DFT results

compound, space group, case, functional, remark, result
hafnium oxide (HfO₂), "Pca2₁, orthorhombic", scandium–silicon complex (ScHf–SiHf), HSE06 hybrid DFT, the host may rearrange around Sc_Hf–Si_Hf(+1); the host may rearrange around Sc_Hf–Si_Hf(+2), (2+/1+) CTL above the VBM 0.49 eV; (2+/1+) CTL below the CBM 5.59 eV
sphalerite ZnTe, -, aluminum–vacancy complex (AlZn–VTe), r2SCAN meta-GGA, Al_Zn–v_Te can rearrange into a lower defect, (3+/1+) CTL above the VBM 0.14 eV
Ca₂SiSe₄, "Pnma, orthorhombic", antisite selenium on the silicon sublattice (SeSi), r2SCAN+rVV10 with HSE06 band edges, further charges may be stable, (2+/0) CTL above the VBM 0.71 eV; (2+/0) CTL below the CBM 2.75 eV; (0/1-) CTL above the VBM 2.03 eV; (0/1-) CTL below the CBM 1.42 eV; (1-/2-) CTL above the VBM 2.19 eV; (1-/2-) CTL below the CBM 1.27 eV
bixbyite In₂O₃, "Ia-3, cubic", arsenic interstitial (Asᵢ), HSE06 hybrid DFT, -, (1+/0) CTL above the VBM 2.57 eV; (1+/0) CTL below the CBM 0.03 eV
BaGeSi3O9, P-6c2, "N on O's site, site 6k at 0.41 0.26 0.25", HSE06 hybrid DFT, -, (0/1-) CTL above the VBM 2.29 eV; (0/1-) CTL below the CBM 3.71 eV
alpha-Si₃N₄, -, "antimony on the silicon site (SbSi), site 6c at 0.08 0.51 0", r2SCAN with HSE06 band edges, -, (1+/1-) CTL above the VBM 3.13 eV; (1+/1-) CTL below the CBM 3.01 eV; (1-/2-) CTL above the VBM 5.46 eV; (1-/2-) CTL below the CBM 0.67 eV; (2-/3-) CTL above the VBM 6.00 eV; (2-/3-) CTL below the CBM 0.14 eV
sodium zinc phosphide (NaZnP), "P4/nmm, tetragonal", phosphorus self-interstitial (Pᵢ), r2SCAN with HSE06 band edges, -, (1+/1-) CTL above the VBM 0.69 eV; (1+/1-) CTL below the CBM 1.07 eV
β-AgAlO₂, -, "nitrogen on the oxygen site (NO), site 4a at 0.12 0.17 0.44", r2SCAN with HSE06 band edges, -, (1+/0) CTL above the VBM 0.80 eV; (1+/0) CTL below the CBM 1.59 eV; (0/1-) CTL above the VBM 2.01 eV; (0/1-) CTL below the CBM 0.38 eV
Cd₂ZnTe₂Se, "Cmc2₁, orthorhombic", tellurium-site vacancy (VTe), DD-RSH-CAM, -, (2+/0) CTL above the VBM 1.07 eV; (2+/0) CTL below the CBM 1.14 eV
RbZr₂(PO₄)₃, "R-3c, rhombohedral", aluminum on the zirconium site (AlZr), r2SCAN with HSE06 band edges, further charges may be stable, (0/1-) CTL above the VBM 1.74 eV; (0/1-) CTL below the CBM 4.59 eV
CdIn2GeAs4, I-42m, As vacancy, r2SCAN+rVV10 with HSE06 band edges, -, (1+/0) CTL above the VBM 0.32 eV; (1+/0) CTL below the CBM 0.15 eV; (0/1-) CTL above the VBM 0.45 eV; (0/1-) CTL below the CBM 0.02 eV
CaYCuTeSe2, Cmcm, Mg on Cu's site, r2SCAN+rVV10 with HSE06 band edges, -, (1+/0) CTL above the VBM 1.42 eV; (1+/0) CTL below the CBM 0.05 eV
W3Se4S2, P-6m2, "N on Se's site, site 2g at 0 0 0.4", r2SCAN+rVV10 with HSE06 band edges, "further charges may be stable; The perfect crystal gains by a distortion that a defect or a carrier set off in another calculation, so it is probably unstable at 0 K, and these numbers are for the undistorted form", (0/1-) CTL above the VBM 0.70 eV; (0/1-) CTL below the CBM 0.37 eV
YB₃O₆, "Ibam, orthorhombic", yttrium-site vacancy (VY), r2SCAN with HSE06 band edges, -, (2-/3-) CTL above the VBM 2.83 eV; (2-/3-) CTL below the CBM 4.09 eV
As₂SO₆, "P2₁2₁2, orthorhombic", copper interstitial (Cuᵢ), HSE06 hybrid DFT, -, (2+/1+) CTL above the VBM 1.32 eV; (2+/1+) CTL below the CBM 4.48 eV; (1+/0) CTL above the VBM 3.40 eV; (1+/0) CTL below the CBM 2.39 eV; (0/1-) CTL above the VBM 3.61 eV; (0/1-) CTL below the CBM 2.18 eV
rocksaline MgMoN₂, -, terbium on the magnesium site (TbMg), HSE06 hybrid DFT, further charges may be stable; 4f levels left out, (1+/0) CTL above the VBM 1.20 eV; (1+/0) CTL below the CBM 0.04 eV